Simulation summary

PBEsol predicts that the P21/c monoclinic phase of ZrO2 with Ba dopants on 3.12% of cation sites and W co-dopants on 3.12% (stress-free, one quasi-random Zr30BaWO64 cell) (remark: not checked against measurements) has a mean optical dielectric constant of 5.41.
r2SCAN gives the P21/c monoclinic phase of Hf0.5Zr0.5O2 with Sr dopants on 3.12% of cation sites and W co-dopants on 3.12% (stress-free, one quasi-random Hf15Zr15SrWO64 cell) (remark: not checked against measurements) a mean optical dielectric constant of 4.75.
r2SCAN+rVV10 predicts that tetragonal (P42/nmc) ZrO2 with La on 3.12% of the cation sites and H on 1.56% of the anion sites (stress-free, one quasi-random Zr31LaO63H cell) (remark: not checked against measurements) has a mean optical dielectric constant of 5.10.
r2SCAN+rVV10 gives Ga-doped m-Hf0.75Zr0.25O2 (P21/c), 12.5 cat% Ga, with 3.12% compensating O vacancies (stress-free, one quasi-random Hf21Zr7Ga4O62 cell) (remark: not checked against measurements) a mean optical dielectric constant of 4.51.